We ran r²SCAN+rVV10 on an antiparallel bilayer of Bi2Se3 on InSe in AbbA CbAcB stacking (stacking notation starts at the bottom, capitals mark anions, common in-plane lattice imposed on the layers) (remark: not checked against measurements) and found that its energy relative to AbbA BaCbA stacking is -6.22 meV per unit cell, its vertical distance between the nearest atomic planes of adjacent layers is 2.964 Å, its potential step (top vacuum minus bottom vacuum) is -0.3 mV, its ω_shear (rigid layers) is 12.7 cm-1, its LB mode frequency (rigid-layer approximation) is 20.1 cm-1 and its electron transfer from the bottom layer to the top layer is 0.86 ×10¹² cm⁻².